Computed values

a ScAl₂In₃N₆(010) slab (#12) (9.4 Å thick film) was studied in PBEsol, where its γ_surf equals 2.2 J/m^2.
Within PBE, a MnP-type platinum monogermanide(100) slab (5.8 Å thick film) is found to have a γ_surf of 1.2 J/m^2.
Within PBEsol, the (010) surface of Pd3P (Pnma) (7.4 Å film) is found to have a γ_surf of 1.5 J/m^2.
The (110) surface of CsRbSnBr6 (F-43m) (7.9 Å film) was studied in PBE+D3(BJ) (remark: doubtful: it includes the strain energy of another functional's geometry), where its γ_surf equals 0.2 J/m^2.
Within PBE, a titanium dioxide(010) slab (#62) (5.7 Å thick film) is found to have a γ_surf of 0.2 J/m^2. Experimentally, TiO2 (rutile, P42/mnm) has a mean surface energy of 2.2 J/m² (surface enthalpy).
A (001)-oriented surface of naumannite (silver selenide) (15.4 Å thick film) was studied in PBE+D3 (remark: doubtful: it includes the strain energy of another functional's geometry), where its γ_surf equals 0.7 J/m^2.
Within EAM (force field), the (010) surface of TiW3 (Cmmm) (9.0 Å film) is found to have a γ_surf of 2.2 J/m^2.
Within MACE-MPA-0 (machine-learned potential), an ordered PbS₀.₅Se₀.₅(11-20) slab (#156) (5.0 Å thick film) is found to have a γ_surf of 0.1 J/m^2.
Within PBEsol, a FeNiB₂(010) slab (#31) (10.2 Å thick film) (remark: doubtful) is found to have a γ_surf of 2.8 J/m^2.
Within PBE, an ordered CaSe₀.₅Te₀.₅(11-20) slab (#166) (4.4 Å thick film) is found to have a γ_surf of 0.5 J/m^2.
an IrAl₃(010) slab (#12) (5.8 Å thick film) was studied in LDA (remark: doubtful: it includes the strain energy of another functional's geometry), where its γ_surf equals 1.9 J/m^2.
The (001) surface of scheelite-type PbWO4 (I41/a) (6.0 Å film) was studied in rev-vdW-DF2 (remark: doubtful: it includes the strain energy of another functional's geometry), where its γ_surf equals 0.4 J/m^2.